Calculated properties

- a-InGaZnO4 (cooling rate 3 K/ps), O atom (bonded to 1 In and 3 Ga; 2.95 Å from the defect) at interstitial H (charge -1; as H on metal; nearest metals Ga at 1.6 Å, In at 2.1 Å, Zn at 2.6 Å, Zn at 3.2 Å and Zn at 3.3 Å): r2SCAN meta-GGA (remark: such values missed their lab check; a learned potential made the glass; usually not the lowest form at this charge; includes a lasting rearrangement of the glass) quadrupole coupling C_Q of ¹⁷O -3.46 MHz, field-gradient asymmetry η 0.55